Calculated properties

With DFT (r2SCAN), we obtain for a Hg_Mg center in rocksalt magnesia (charge 0) (remark: such values missed their lab check, which had only other elements; the frozen core may make Mg's shifts 10 to 20% too large) a Mg 2p core-electron binding energy shift ΔCEBE referenced to defect-free bulk (initial-state model, mean of 9 atoms at a distance of 3.0 Å from the defect centre) of 0.12 eV and a Mg 2p core-electron binding energy shift ΔCEBE referenced to defect-free bulk (initial-state model, mean of 6 atoms at a distance of 4.3 Å from the defect centre) of -0.18 eV.